Calculations on La₂ScAlO₆ (C2/m) with SCAN yield a calculated smallest direct gap of 4.622 eV.
With HSE06, we obtain for CuMnO₂ (P-1) a calculated band gap of 2.08 eV.
With v2-sregTM, we obtain for Y₂RePt₃Si₄ (P-4m2) (+4.5% (001) biaxial strain, out-of-plane dimension fixed) a density of states within about 0.2 eV of the Fermi level of 0.388 states/eV per atom.
Calculations on Tl₂CdGeO₄ (I-4) with PBEsol yield a hole mass (harmonic mean over directions) of 1.227 m_e.